formula, system, method, remark, result
SiO2(101) surface (α-cristobalite) bearing 4.9 OH/nm² as single silanols, "reaction O-Si(SiCl3)Cl2* + H → O-Si(SiCl3)Cl* + HCl (ligand's removal by a hydrogen atom; following O-H* + Si2Cl6 → O-Si(SiCl3)Cl2* + HCl; the grafted Si is bonded to one O of the surface; SiCl3 = trichlorosilyl), 1.63 nm² supercell", r2SCAN+rVV10, not checked against measurements, "surface reaction barrier from the adsorbed reactant, E_act 0.51 eV; transition-state energy relative to the separated reactants 0.47 eV; ΔE‡_rev (adsorbed products) 0.60 eV; ΔE‡_overall, largest rise from any state to a subsequent one, desorption step included 0.51 eV"
otherwise H-terminated Ge(001)-(2×1), "reaction SiH2Cl2(g) → SiH2Cl* + Cl* (dissociative adsorption; SiH2Cl goes to the Ge atom and Cl to the Si atom) at the two atoms of one dimer (bare Ge and bare Si), 2.56 nm² supercell", HSE06-D3(BJ)//r2SCAN+rVV10, r2SCAN+rVV10 missed its lab check on barriers; a barrierless path may exist, "surface reaction barrier from the adsorbed reactant, E_act 0.10 eV; transition-state energy relative to the separated reactants -0.40 eV; barrier for the reverse reaction 1.78 eV; overall energy barrier (largest rise from any state to a later one) 0.10 eV"
stepped H-terminated 4H-SiC(0001) surface with bilayer-high steps, "reaction H* + H* → H2(g) (recombinative desorption) at two neighbouring atoms of a step's edge (C-H and C-H), 2.62 nm² supercell", rev-vdW-DF2//r2SCAN+rVV10, r2SCAN+rVV10 missed its lab check on barriers; a higher saddle may lie on the way; a spin crossing wasn't calculated; the saddle covers only part of the step, activation energy 4.55 eV
clean InN(11-20) surface, "reaction Sc (adatom) + In (top layer) → Sc (top layer) + In (adatom) (an adatom's exchange into the top layer), 1.40 nm² supercell", r2SCAN+rVV10, not checked against measurements, energy barrier measured from an intermediate 0.05 eV; barrier for the reverse reaction 3.53 eV; overall energy barrier (largest rise from any state to a later one) 0.05 eV
clean alpha-Al2O3 (0001), "etch step SF4(g) → F (on 1 Al) + SF3 (near the surface, with no covalent bond to it), where the SF3 is held as a cation (SF4 breaking its S-F bond), cell area 1.37 nm²", rev-vdW-DF2//r2SCAN+rVV10, not checked against measurements, activation energy relative to the start of the reaction path 0.16 eV; transition-state energy relative to the separated reactants -1.67 eV; reverse activation barrier 0.10 eV
β-Si3N4(0001) with 6.0 NH2 and 6.0 NH per nm², "reaction N-H* + SiMe3(NMe2) → N-SiMe2(NMe2)* + CH4 (first ligand exchange), 1.50 nm² cell", ωB97M-V//r2SCAN+rVV10 with a CCSD(T) cluster correction, r2SCAN+rVV10 missed its lab check on barriers, "surface reaction barrier from the adsorbed reactant, E_act 2.52 eV; transition-state energy relative to the separated reactants 1.95 eV; ΔE‡_rev (adsorbed products) 3.17 eV; ΔE‡_overall, largest rise from any state to a subsequent one, desorption step included 2.52 eV"
clean Si(001)-2×1, "reaction Si3H8(g) → Si2H5* + SiH3* (dissociative adsorption; the two halves go to facing atoms of two dimer rows) at whichever two nearby dimer atoms give the lowest path (bare Si and bare Si), 2.36 nm² cell", rev-vdW-DF2//r2SCAN+rVV10, "r2SCAN+rVV10 missed its lab check on barriers; a lower path may exist; a state with two lone dangling bonds may have a lower, spin-polarized form; its electronic state is in doubt", "surface reaction barrier from the adsorbed reactant, E_act 1.17 eV; transition-state energy relative to the separated reactants 0.39 eV; barrier for the reverse reaction 2.43 eV; overall energy barrier (largest rise from any state to a later one) 1.17 eV"
bare GaN(10-10) slab with one Al replacing the nearest like top-layer atom that is not bonded to the active site, "reaction NH3(g) → NH2* + H* (dissociative adsorption; NH2 goes to the Ga atom and H to the N atom) at two bonded surface atoms (bare Ga and bare N), 1.32 nm² supercell", RPBE//r2SCAN+rVV10, r2SCAN+rVV10 missed its lab check on barriers; a higher saddle may lie on the way; the adsorbed state is at another site, "surface reaction barrier from the adsorbed reactant, E_act 1.18 eV"
bare (111) face of copper, "reaction EtOH → OEt* + H* (by O-H scission; EtOH = ethanol), surface cell area 0.88 nm²", r2SCAN+rVV10, this method missed its lab check on barriers, "ETS − EIS, with the adsorbed state as initial state (IS) 1.13 eV; transition-state energy relative to the separated reactants 0.48 eV"
"H-covered GaN(0001), strained by −1.5% in its plane", "reaction H* + H* → H2(g) (recombinative desorption) at two neighbouring top atoms (Ga-H and Ga-H), H on three top atoms in four, 1.02 nm² cell", r2SCAN+rVV10, this method missed its lab check on barriers, activation energy 2.59 eV; ΔE‡_rev (adsorbed products) 0.41 eV
"hydroxylated anatase TiO2(001), with 4.7 terminal OH per nm²", "etch step *Ti + *OH + HF(g) + H2O(g) → *Ti-F + H2O(g) + H2O(g) (HF turning OH into H2O, with H2O as the proton's relay), 1.28 nm² cell", ωB97M-V//r2SCAN+rVV10, not checked against measurements, forward activation barrier starting from the adsorbed reactant 0.55 eV; transition-state energy relative to the separated reactants -0.74 eV
"H-Ge(100) surface (2×1, 1 H on each dimer atom)", "etch step (*Ge)2(*GeH)GeF + HF(g) → (*Ge)2GeF2 + *GeH2 (HF breaking the Ge-Ge dimer bond), cell area 1.28 nm²", RPBE//r2SCAN+rVV10, r2SCAN+rVV10 missed its lab check on barriers, E(TS) − E(adsorbed reactants) 1.35 eV; transition-state energy relative to the separated reactants 1.16 eV; reverse activation barrier 1.33 eV